DFT results

## VGaF3 (space group Pm-3m), +2% biaxial strain in the (001) plane, other dimensions held
DFT-HSE06 results
computed bandgap energy: 1.87 eV

## V4O9 (space group Pnma), +1.5% uniaxial strain along [010], other dimensions held
DFT-HSE06 results
total energy per atom referenced to zero strain: 2.862 meV atom⁻¹
uniaxial stress σ (positive in tension): 4.927 GPa